crystal; symmetry; case; functional; remark; result
Sc₄AgZn₂In; R3̄m; Hg_Zn defect, substitution level 1/8; DFT-PBEsol; -; D(E) averaged from about 0.4 eV below to about 0.4 eV above EF 0.880 states/eV per atom
W₃Au; Fm3̄m; -; DFT-PBEsol; -; D(E) averaged from about 0.4 eV below to about 0.4 eV above EF 1.009 states/eV per atom
Mg9AlPd4Cu2; P1; close pair; DFT-PBEsol; -; D(E) averaged from about 0.4 eV below to about 0.4 eV above EF 0.336 states/eV per atom
ZrTiPd₂Cu₂In₂; P4̄m2; Nb_Zr defect, substitution level 1/4; DFT-HSE06; -; D(E) averaged from about 0.4 eV below to about 0.4 eV above EF 0.287 states/eV per atom
HfTa₃Nb₂N₆; P3m1; V_Nb[0] defect (site 2 of 2), 48 atoms/cell; DFT-HSE06; -; D(E) averaged from about 0.4 eV below to about 0.4 eV above EF 0.198 states/eV per atom
MgZr₃C₂; P6₃/mmc; -; MGGAC; -; D(E) averaged from about 0.4 eV below to about 0.4 eV above EF 0.466 states/eV per atom
Fe₂TlS₃; Cmcm; -; DFT-PBEsol; -; D(E) averaged from about 0.4 eV below to about 0.4 eV above EF 0.588 states/eV per atom
YbRh₆P₄; P3; -; BEEF-vdW; -; D(E) averaged from about 0.4 eV below to about 0.4 eV above EF 0.443 states/eV per atom
Ni6AuIn4Bi; P-6m2; Pb substituting for In (site 2 of 3), 1 in 12; DFT-r2SCAN; -; D(E) averaged from about 0.4 eV below to about 0.4 eV above EF 0.521 states/eV per atom
MgRh₂PdB; P4/mmm; Mg_Rh[0] defect, 30 atoms/cell; DFT-r2SCAN; -; D(E) averaged from about 0.4 eV below to about 0.4 eV above EF 0.562 states/eV per atom
LaIrPdSb₂; Cmme; -; optB88-vdW; doubtful: the k-mesh, or the interpolation on it, may be too coarse; D(E) averaged from about 0.4 eV below to about 0.4 eV above EF 0.444 states/eV per atom
Ti2Ni; Fd-3m; Pt substituting for Ni, 1 in 8; r2SCAN+rVV10; -; D(E) averaged from about 0.4 eV below to about 0.4 eV above EF 1.165 states/eV per atom
Sc₄SbTe₃; Pmm2; -; DFT-r2SCAN; -; D(E) averaged from about 0.4 eV below to about 0.4 eV above EF 0.597 states/eV per atom
Nb₂Fe₃Co; P6₃/mmc; Al_Fe defect, substitution level 1/18; DFT-r2SCAN; -; "D(E) averaged from about 0.4 eV below to about 0.4 eV above EF 0.973 states/eV per atom; degree of spin polarisation around EF 12.65 %; net spin magnetisation per cell 50.81 μ_B; maximum spin magnetic moment on a single atom 2.666 μ_B"
Cu₂HgSnS₃Te; Cm; P_S defect (site 2 of 2), substitution level 1/12; DFT-PBEsol; -; D(E) averaged from about 0.4 eV below to about 0.4 eV above EF 0.278 states/eV per atom
Cu₆MoO₈; Pm3̄; -; r2SCAN+D3(BJ)-ATM; -; "D(E) averaged from about 0.4 eV below to about 0.4 eV above EF 0.394 states/eV per atom; degree of spin polarisation around EF 7.65 %; maximum spin magnetic moment on a single atom 1.404 μ_B"